Simulation summary

crystal & symmetry & theory & result \\
\hline
rhombohedral ordered LiTa₀.₅Nb₀.₅O₃ & R3̄ & PBE & reciprocal of the direction-averaged inverse hole effective mass 1.740 m_e \\
IrRu2 & I4/mcm & PBE & density 14.35 g/cm^3; mean nearest-neighbor separation 2.384 Å; cell length a 5.961 Å; unit cell dimension c 5.139 Å; average distance from the Ru site to its 5 nearest neighbors 2.577 Å \\